Simulation summary

At the ωB97M-V//ωB97X-D3(BJ) level, the gas-phase dissociative ionization e⁻ + GaCl2(NEtMe) → GaCl(NEtMe) + Cl⁺ + 2 e⁻ (remark: not checked against measurements) shows a thermodynamic threshold (T = 0 K) of 17.33 eV.

At the r2SCAN-D4//ωB97X-D3(BJ) level, the CF3CF + H⁺ + 2e⁻ channel in the electron ionization of gas-phase CF3CHF (parent molecule: 1,2,2,2-tetrafluoroethyl radical) (remark: not checked against measurements) shows a thermodynamic threshold (T = 0 K) of 18.00 eV.